Calculated properties

Q: What does r2SCAN molecular dynamics give for the nitrogen recoil atom in silicon nitride (Si3N4) (β-Si3N4 structure, off the threefold axes, bonded to 3 Si, 182-atom cell at 0 K, kicked about 3° off the line of one of its bonds, towards that neighbour, 3° from pointing at a bonded neighbour, 90° from the c axis, on a line that passes 0.1 Å from the Si atom 1.7 Å ahead)?
A: The max. KE of any other atom (E_PKA = 11.9 eV) is 6.0 eV, the max. KE of any other atom (E_PKA = 14.3 eV) is 7.7 eV, the max. KE of any other atom (E_PKA = 17.2 eV) is 9.5 eV, the max. KE of any other atom (E_PKA = 20.6 eV) is 12.0 eV, the max. KE of any other atom (E_PKA = 24.8 eV) is 14.9 eV and the max. KE of any other atom (E_PKA = 29.7 eV) is 18.4 eV.

Q: What does r2SCAN molecular dynamics give for the silicon recoil atom in silicon (Si) (Fd-3m) (bonded to 4 Si, 144-atom cell at 0 K, kicked along [0.33 0.32 1], 30° from pointing at a bonded neighbour, on a line that passes 1.2 Å from the Si atom 2.0 Å ahead)?
A: The max. KE of any other atom (E_PKA = 6.91 eV) is 2.7 eV, the max. KE of any other atom (E_PKA = 9.95 eV) is 3.4 eV, the max. KE of any other atom (E_PKA = 11.9 eV) is 4.0 eV, the max. KE of any other atom (E_PKA = 14.3 eV) is 4.7 eV, the max. KE of any other atom (E_PKA = 17.2 eV) is 5.4 eV and the max. KE of any other atom (E_PKA = 20.6 eV) is 6.2 eV.

Q: What does r2SCAN molecular dynamics give for the oxygen recoil atom in hafnium dioxide (HfO2) (monoclinic baddeleyite structure, axes a < b < c, β = 99°, bonded to 4 Hf, 192-atom cell at 0 K, kicked about 3° off [010], 48° from pointing at a bonded neighbour, on a line that passes 0.4 Å from the O atom 2.7 Å ahead)?
A: The max. KE of any other atom (E_PKA = 11.9 eV) is 2.3 eV, the max. KE of any other atom (E_PKA = 14.3 eV) is 3.0 eV, the max. KE of any other atom (E_PKA = 17.2 eV) is 3.5 eV, the max. KE of any other atom (E_PKA = 20.6 eV) is 4.3 eV and the max. KE of any other atom (E_PKA = 22.6 eV) is 4.5 eV.

Task: estimate the r2SCAN molecular dynamics result for a recoiling Ge atom in SiGe (F-43m) (bonded to 4 Si, 144-atom cell at 0 K, kicked about 3° off [-1-1-1], 3° from pointing at a bonded neighbour, on a line that passes 0.1 Å from the Si atom 2.4 Å ahead).
Answer: max. KE of any other atom (E_PKA = 6.91 eV) 4.0 eV, max. KE of any other atom (E_PKA = 8.29 eV) 4.4 eV, max. KE of any other atom (E_PKA = 9.95 eV) 5.3 eV, max. KE of any other atom (E_PKA = 10.9 eV) 6.0 eV and max. KE of any other atom (E_PKA = 11.9 eV) 6.6 eV